Calculated properties

r2SCAN+rVV10 shifted to the HSE06 gap run on C8H2Br4S2 (C2/c) finished: refractive index n along [010] at λ = 589 nm = 1.77, index of refraction at 589 nm along a principal axis tilted 9° from a = 2.14, refractive index at 589 nm for light polarized nearly perpendicular to the ab plane = 2.37
r2SCAN+rVV10 run on As2Te (P-3m1) finished: average As Bader charge = 0.05 e, average Te Bader charge = -0.10 e
DFT-r2SCAN run on CaPtIn2 (Cmcm) finished: colour parameter L* = 76, CIELAB red-green coordinate a* = 5, yellowness (b*) = -3, C* = 6
DFT-r2SCAN run on Ti6CuSn2 (P-62m) finished: atomic volume = 17.9 A^3/atom
DFT-r2SCAN run on Y2Cu7Al12 (P-3) finished: optical absorption per unit volume of a small spherical particle in water between 400 and 700 nm = 11 μm²/μm³, optical absorption per unit volume of a small spherical particle in water between 700 and 1350 nm = 3.4 μm²/μm³
DFT-r2SCAN run on Ni7Ge (P-6m2) finished: rigidity modulus = 79.8 GPa, elastic modulus = 212 GPa, ν = 0.33, density = 9.28 g/cm^3, K = 208 GPa, universal anisotropy = 0.28
r2SCAN+U run on manganic fluoride (MnF3) (P-1) finished: Mn–F nearest-neighbor distance = 1.82 Å
DFT-r2SCAN run on PdPtZn6 (Fmmm) finished: density of electronic states at εF = 0.28 per eV per atom
r2SCAN+rVV10 run on C20H16N4O4 (P-1) finished: H–N nearest-neighbor distance = 1.05 Å, C–H nearest-neighbor distance = 1.08 Å, C–O nearest-neighbor distance = 1.25 Å, C–N nearest-neighbor distance = 1.34 Å, minimum C–C interatomic distance = 1.37 Å
DFT-r2SCAN run on Pd3Ga7 (Im-3m) finished: plasma energy ħω_p = 5.13 eV, square root of the mean-square Fermi velocity = 9.24 ×10⁵ m/s, λ × ρ0 = 17.8 ×10⁻¹⁶ Ω m²
DFT-HSE06 run on MgGa2S4 (I-4) finished: calculated direct band gap = 3.91 eV, calculated electronic band gap Eg with SOC included = 3.90 eV
r2SCAN+rVV10 run on EuAl2Se2S2 (Cccm) finished: Al quadrupolar coupling constant CQ (absolute value) = 4.18 MHz, highest Al NQR frequency = 1.24 MHz, main component Vzz of the EFG tensor at Se = -11.5 ×10²¹ V/m², EFG asymmetry parameter η at the Se site = 0.65, main component Vzz of the EFG tensor at S = -4.64 ×10²¹ V/m², EFG asymmetry parameter η at the S site = 0.73